DFT results

Crystal	Space group	System	Functional	Remark	Result	observed
SrNiYTaO6	F-43m, no. 216	-	SCAN	-	electron band mass 0.73 m_e	-
C$_{5}$H$_{4}$P$_{2}$O$_{3}$Se$_{2}$	#2	-	r²SCAN+D4	without LO-TO splitting	highest optical phonon frequency at Γ 2437 cm^-1	-
MgZn5Se2Te4	P3m1	on the lattice of MgCd5Se2Te4	PET-OMat-S (machine-learned potential)	-	single-crystal elastic constant C44 14.21 GPa; VRH Poisson's ratio 0.188; longitudinal sound velocity v$_{l}$ (polycrystalline) 2.906 km/s; polycrystalline transverse sound velocity 1.802 km/s; Debye temperature Θ$_{D}$ from the average sound velocity 182.9 K	-
Zr$_{5}$BSn$_{3}$	#193	+0.5% uniaxial strain along [1-100]	r2SCAN meta-GGA	-	mean transverse normal strain -0.117 %	-
MoSe2	P-6m2	at 2 GPa	DFT-LDA	-	hole conductivity effective mass (directional harmonic mean) 1.062 m_e	MoSe2 (phase not stated): hole mass = 0.67 m_e (monolayer, spin-resolved, lighter of two spin-split valence bands)
La$_{2}$MnIr$_{2}$	#12	-	PBEsol+U+SOC	-	density of states within about 0.4 eV of the Fermi energy 0.783 states/eV per atom; largest on-site spin moment 3.107 μ_B; maximum absolute local orbital moment 0.024 μ_B	-
ordered SnSe$_{0.25}$S$_{0.75}$	#6	-3.6% biaxial strain in the (010) plane	HSE06 hybrid DFT	-	length of lattice vector a 5.840 Å; unit-cell parameter b 4.133 Å; length of lattice vector c 8.441 Å; mass per unit volume 5.571 g/cm3; mean NN distance 2.626 Å; smallest first-neighbour distance of selenium 2.735 Å	-
Hf2N2O	I4/mmm	-	DFT (PBEsol)	-	static ε$_{r}$ 12.6	-